HSE06 on r2SCAN geometries gives a Zn atom (bonded to 4 O at 1.89 to 2.31 Å) in low-density amorphous structure of InGaZnO4 at 5.53 grams per cubic centimetre (defect-free, quenched sample 4) (remark: such values missed their lab check; a learned potential made the glass) a ⁶⁷Zn quadrupole coupling constant (C_Q) of 37.9 MHz.
LAK on r2SCAN geometries gives a Zn atom (bonded to 4 O at 1.91 to 2.18 Å) in gallium zinc oxide (amorphous, 1 Ga per 2 Zn) (defect-free, quenched sample 1) (remark: such values missed their lab check; a learned potential made the glass) a ⁶⁷Zn quadrupole coupling constant (C_Q) of 25.8 MHz.
r2SCAN gives a Zn atom (bonded to 5 O; 3.58 Å from the defect) at an O vacancy (charge 0; the missing O was bonded to 4 In; nearest metals In at 1.9 Å, In at 2.1 Å, In at 2.2 Å, In at 2.4 Å and Zn at 3.5 Å) in indium zinc oxide (amorphous, 1 In per 1 Zn) (remark: such values missed their lab check; a learned potential made the glass; it may ionize in a larger cell) a ⁶⁷Zn quadrupole coupling constant (C_Q) of -11.9 MHz and an asymmetry parameter η of the electric field gradient tensor of 0.34.
LAK on r2SCAN geometries predicts that a Zn atom (bonded to 4 O; 2.61 Å from the defect) at interstitial H (charge -1; as H on metal; nearest metals Ga at 1.6 Å, Zn at 2.6 Å, Zn at 2.9 Å, Zn at 3.0 Å and Zn at 3.0 Å) in amorphous In-Ga-Zn oxide (In:Ga:Zn = 1:1:4) (remark: such values missed their lab check; a learned potential made the glass; usually not the lowest form at this charge) has a ⁶⁷Zn quadrupole coupling constant (C_Q) of -23.8 MHz.
r2SCAN gives a Zn atom (bonded to 5 O; 3.61 Å from the defect) at an O vacancy holding two H (charge +2; as one H on metal and a hydroxyl; the missing O was bonded to 2 In and 2 Zn; nearest metals Zn at 1.9 Å, In at 2.0 Å, In at 2.3 Å, Zn at 3.0 Å and Zn at 3.5 Å) in indium zinc oxide (amorphous, 1 In per 2 Zn) (remark: such values missed their lab check; a learned potential made the glass) a ⁶⁷Zn quadrupole coupling constant (C_Q) of -17.8 MHz and an asymmetry parameter η of the electric field gradient tensor of 0.28.
LAK on r2SCAN geometries gives a Zn atom (bonded to 4 O; 3.45 Å from the defect) at an O vacancy (charge 0; the missing O was bonded to 2 In and 2 Zn; nearest metals In at 1.7 Å, Zn at 2.3 Å, In at 2.5 Å, Zn at 2.6 Å and Zn at 3.1 Å) in amorphous In-Zn oxide (In:Zn = 1:3) (remark: such values missed their lab check; a learned potential made the glass; it may ionize in a larger cell; includes a lasting rearrangement of the glass; the sign means little, as η is near 1) a ⁶⁷Zn quadrupole coupling constant (C_Q) of 17.5 MHz.
HSE06 on r2SCAN geometries predicts that a Zn atom (bonded to 5 O at 2.06 to 2.09 Å) in indium zinc oxide (amorphous, 1 In per 5 Zn) (defect-free, quenched sample 1) (remark: such values missed their lab check; a learned potential made the glass) has a ⁶⁷Zn quadrupole coupling constant (C_Q) of 14.8 MHz.
r2SCAN predicts that a Zn atom (bonded to 4 O; 3.83 Å from the defect) at an O vacancy (charge +2; the missing O was bonded to 2 In and 2 Zn; nearest metals Zn at 2.0 Å, Zn at 2.4 Å, In at 2.4 Å, In at 2.7 Å and Zn at 3.0 Å) in amorphous In-Ga-Zn oxide (In:Ga:Zn = 5:1:6) (remark: such values missed their lab check; a learned potential made the glass) has a ⁶⁷Zn quadrupole coupling constant (C_Q) of -16.5 MHz and an asymmetry parameter η of the electric field gradient tensor of 0.59.
LAK on r2SCAN geometries predicts that a Zn atom (bonded to 4 O; to 3 O without the defect; 3.42 Å from the defect) at an O vacancy (charge +2; the missing O was bonded to 1 Ga and 3 Zn; nearest metals Ga at 2.1 Å, Zn at 2.4 Å, Zn at 2.4 Å, Zn at 2.6 Å and Zn at 2.9 Å) in amorphous oxide with a metal composition of In:Ga:Zn = 1:3:6 (remark: such values missed their lab check; a learned potential made the glass; includes a lasting rearrangement of the glass) has a ⁶⁷Zn quadrupole coupling constant (C_Q) of 34.0 MHz.
LAK on r2SCAN geometries predicts that a Zn atom (bonded to 4 O; 3.48 Å from the defect) at an O vacancy holding two H (charge +2; as one H on metal and a hydroxyl; the missing O was bonded to 3 In and 1 Zn; nearest metals In at 2.0 Å, Zn at 2.1 Å, In at 2.3 Å, In at 2.7 Å and Ga at 3.1 Å) in amorphous oxide with a metal composition of In:Ga:Zn = 4:2:3 (remark: such values missed their lab check; a learned potential made the glass) has a ⁶⁷Zn quadrupole coupling constant (C_Q) of 24.9 MHz.
HSE06 on r2SCAN geometries predicts that a Zn atom (bonded to 4 O at 1.91 to 2.10 Å) in amorphous In-Ga-Zn oxide (In:Ga:Zn = 1:1:2) (defect-free, quenched sample 2) (remark: such values missed their lab check; a learned potential made the glass) has a ⁶⁷Zn quadrupole coupling constant (C_Q) of 37.8 MHz.
r2SCAN gives a Zn atom (bonded to 4 O; 3.53 Å from the defect) at interstitial H (charge +1; as a hydroxyl; nearest metals Zn at 2.4 Å, In at 2.6 Å, Zn at 2.6 Å, Ga at 2.7 Å and In at 2.8 Å) in amorphous oxide with a metal composition of In:Ga:Zn = 2:1:1 (remark: such values missed their lab check; a learned potential made the glass; includes a lasting rearrangement of the glass) a ⁶⁷Zn quadrupole coupling constant (C_Q) of -13.8 MHz and an asymmetry parameter η of the electric field gradient tensor of 0.77.